Simulation summary

ordered CoIn0.2Al0.8(110) surface (P4/mmm, No. 123), 8.0 Å thick layer | HSE06 | work function 4.59 eV
LaIr2GeP (P4/nmm), (100) surface, 8.3 Å film | HISS+SOC | work function 3.94 eV